Calculated properties

At the PBE+D3(BJ) level, a nanosheet of trigonal ordered InSe0.5S0.5 [P3m1] (N = 3 layers) (remark: doubtful) shows an EA of 4.9 eV.
According to r2SCAN+D3(BJ), a nanosheet of monoclinic HfTiS2Se2 [P2/m] (N = 3 layers) has an EA of 5.6 eV.